Calculated properties

crystal; system; functional; remark; result
gaseous InCl3(NMe3); name: trichloro(trimethylamine)indium; binary-encounter-Bethe (BEB) theory on Hartree-Fock orbitals with an ωB97M-V threshold; not checked against measurements; "total cross section for ionization by electron impact at 12 eV 0.144 Å²; total cross section for ionization by electron impact at 15 eV 2.37 Å²"
gaseous WCl5(OtBu); name: (tert-butoxo)pentachlorotungsten; binary-encounter-Bethe (BEB) theory on Hartree-Fock orbitals with an ωB97M-V threshold; not checked against measurements; "total cross section for ionization by electron impact at 12 eV 0.603 Å²; total cross section for ionization by electron impact at 15 eV 3.05 Å²; total cross section for ionization by electron impact at 20 eV 9.84 Å²; total cross section for ionization by electron impact at 30 eV 19.8 Å²; total cross section for ionization by electron impact at 50 eV 28.3 Å²; total cross section for ionization by electron impact at 70 eV 30.1 Å²"
gaseous CuCl2; name: copper dichloride; binary-encounter-Bethe (BEB) theory on Hartree-Fock orbitals with an ωB97M-V threshold; not checked against measurements; "total cross section for ionization by electron impact at 12 eV 0.0857 Å²; total cross section for ionization by electron impact at 15 eV 1.08 Å²"
gaseous NiCl(OH); name: chloro(hydroxo)nickel; binary-encounter-Bethe (BEB) theory on Hartree-Fock orbitals with an ωB97M-V threshold; not checked against measurements; "total cross section for ionization by electron impact at 12 eV 0.0194 Å²; total cross section for ionization by electron impact at 15 eV 0.809 Å²"
gaseous AlH2F; name: fluorodihydridoaluminium; binary-encounter-Bethe (BEB) theory on G0W0 levels//ωB97X-D3(BJ); not checked against measurements; "total cross section for ionization by electron impact at 12 eV 0.0114 Å²; total cross section for ionization by electron impact at 15 eV 0.412 Å²; total cross section for ionization by electron impact at 20 eV 1.53 Å²; total cross section for ionization by electron impact at 30 eV 3.10 Å²; total cross section for ionization by electron impact at 50 eV 4.32 Å²; total cross section for ionization by electron impact at 70 eV 4.62 Å²"
gaseous TeOBr2; name: dibromooxotellurium; binary-encounter-Bethe (BEB) theory on G0W0 levels//ωB97X-D3(BJ); not checked against measurements; "total cross section for ionization by electron impact at 12 eV 0.573 Å²; total cross section for ionization by electron impact at 15 eV 2.75 Å²; total cross section for ionization by electron impact at 20 eV 6.26 Å²; total cross section for ionization by electron impact at 30 eV 10.7 Å²; total cross section for ionization by electron impact at 50 eV 13.9 Å²; total cross section for ionization by electron impact at 70 eV 14.3 Å²"
gaseous SnCl3(NCO); name: trichloro(isocyanato)tin; binary-encounter-Bethe (BEB) theory on G0W0 levels//ωB97X-D3(BJ); not checked against measurements; "total cross section for ionization by electron impact at 12 eV 0.0157 Å²; total cross section for ionization by electron impact at 15 eV 1.63 Å²; total cross section for ionization by electron impact at 20 eV 5.60 Å²; total cross section for ionization by electron impact at 30 eV 11.3 Å²; total cross section for ionization by electron impact at 50 eV 16.1 Å²; total cross section for ionization by electron impact at 70 eV 17.1 Å²"
gaseous ZrO(OH)2; name: dihydroxooxozirconium; binary-encounter-Bethe (BEB) theory on G0W0 levels//ωB97X-D3(BJ); not checked against measurements; "total cross section for ionization by electron impact at 12 eV 0.296 Å²; total cross section for ionization by electron impact at 15 eV 1.66 Å²; total cross section for ionization by electron impact at 20 eV 3.86 Å²; total cross section for ionization by electron impact at 30 eV 6.83 Å²; total cross section for ionization by electron impact at 50 eV 9.63 Å²; total cross section for ionization by electron impact at 70 eV 10.5 Å²"
gaseous SiN; name: silicon mononitride; binary-encounter-Bethe (BEB) theory on G0W0 levels//ωB97X-D3(BJ); not checked against measurements; "total cross section for ionization by electron impact at 12 eV 0.326 Å²; total cross section for ionization by electron impact at 15 eV 1.19 Å²; total cross section for ionization by electron impact at 20 eV 2.54 Å²; total cross section for ionization by electron impact at 30 eV 4.16 Å²; total cross section for ionization by electron impact at 50 eV 5.27 Å²; total cross section for ionization by electron impact at 70 eV 5.39 Å²"
gaseous AsBr3; name: arsenic tribromide; binary-encounter-Bethe (BEB) theory on G0W0 levels//ωB97X-D3(BJ); not checked against measurements; "total cross section for ionization by electron impact at 12 eV 0.975 Å²; total cross section for ionization by electron impact at 15 eV 3.90 Å²; total cross section for ionization by electron impact at 20 eV 8.25 Å²; total cross section for ionization by electron impact at 30 eV 13.4 Å²; total cross section for ionization by electron impact at 50 eV 16.6 Å²; total cross section for ionization by electron impact at 70 eV 16.6 Å²"
gaseous GeCl2(CO); name: carbonyldichlorogermanium; binary-encounter-Bethe (BEB) theory on G0W0 levels//ωB97X-D3(BJ); not checked against measurements; "total cross section for ionization by electron impact at 12 eV 0.428 Å²; total cross section for ionization by electron impact at 15 eV 2.25 Å²; total cross section for ionization by electron impact at 20 eV 5.37 Å²; total cross section for ionization by electron impact at 30 eV 9.70 Å²; total cross section for ionization by electron impact at 50 eV 12.9 Å²; total cross section for ionization by electron impact at 70 eV 13.4 Å²"
gaseous SiCl3(OSiH3); name: trichloro(siloxy)silane; binary-encounter-Bethe (BEB) theory on G0W0 levels//ωB97X-D3(BJ); not checked against measurements; "total cross section for ionization by electron impact at 12 eV 0.00147 Å²; total cross section for ionization by electron impact at 15 eV 1.76 Å²; total cross section for ionization by electron impact at 20 eV 6.04 Å²; total cross section for ionization by electron impact at 30 eV 12.1 Å²; total cross section for ionization by electron impact at 50 eV 16.9 Å²; total cross section for ionization by electron impact at 70 eV 17.8 Å²"